First-principles data

Calculations on orthorhombic BeMg3SeTe3 [Amm2, No. 38] with DFT (PBEsol) yield a lowest optical phonon at the zone centre (negative if imaginary) of 42.01 cm⁻¹, a mean electronic relative permittivity of 5.878 and a long-wavelength refractive index (mean over directions) of 2.424.
With r2SCAN meta-GGA, we obtain for tetragonal Na2MnSnSe4 [I-4, No. 82] a reflectance at 589 nm of 23.20 %, a refractive index at 589 nm of 2.793, an extinction coefficient at 589 nm of 0.399, a refractive index at 193 nm of 1.849 and an extinction coefficient at 193 nm of 1.387.
Calculations on tetragonal Zn4BiSe2Cl [I4/mmm, No. 139] with SCAN+rVV10 yield a volume of 20.0 Å³/atom.
With MACE-MPA-0 (machine-learned potential), we obtain for trigonal Ni2PtCu4Al3 [P3m1, No. 156] a bulk modulus of 118 GPa.
Calculations on VIn4 [Im-3m] with MACE-MPA-0 (machine-learned potential) yield a shear modulus (Hill average) of 31.19 GPa, a Young's modulus (Hill average) of 78.37 GPa, an elastic constant C11 of 91.57 GPa, an elastic constant C12 of 34.59 GPa, an elastic constant C44 of 33.14 GPa and a Poisson's ratio (Hill average) of 0.256.
Calculations on tetragonal Co2Ag3Al3 [P4/mmm, No. 123] (at 10 GPa) with HSE06 hybrid DFT yield a net moment of 0.33 μB/atom.
With SevenNet-0 (machine-learned potential), we obtain for tetragonal ordered Zr0.5Ti0.5PtPd2 [P4/mmm, No. 123] (remark: without LO-TO splitting) a top optical phonon of 174 cm-1.
With r2SCAN meta-GGA, we obtain for rhombohedral Sn7S2Se2Te3 [R-3m, No. 166] (-1.2% biaxial strain in the (0001) plane) a strain normal to the (0001) plane of 1.335 %.
Calculations on SrNi2Ga2 [P4/nmm] with DFT (PBEsol) (remark: without LO-TO splitting) yield a top optical phonon of 232 cm-1.
With EAM (force field), we obtain for monoclinic FeCo2Pt5Ni2 [P2/m, No. 10] (remark: without LO-TO splitting) a top optical phonon of 244 cm-1.
Calculations on monoclinic Ni2Cu3Ag3Al2 [Pm, No. 6] with r2SCAN meta-GGA yield a density of states within about 0.2 eV of the Fermi level of 0.484 states/eV per atom, a spin polarisation near the Fermi level of -28.49 % and a largest spin moment on one atom of 0.531 μB.
With SevenNet-0 (machine-learned potential), we obtain for hexagonal Hf6RhSn2 [P-62m, No. 189] a shear modulus (Hill average) of 12.49 GPa, a Young's modulus (Hill average) of 36.06 GPa, an elastic constant C11 of 126.2 GPa, an elastic constant C12 of 113.3 GPa, an elastic constant C13 of 100.5 GPa and an elastic constant C33 of 107.9 GPa.